DFT results

With PBEsol on HSE06 geometries, we obtain for N on O's site next to a vacancy of La in hexagonal La2O3 (space group P-3m1) (charge -3, spin 1/2, on the O site with 6 La at a mean 2.73 Å, about C1 symmetry) a total spin population on the La atoms of 0.06 electrons, a total spin population on the N atoms of 0.84 electrons and a total spin population on the O atoms of 0.10 electrons.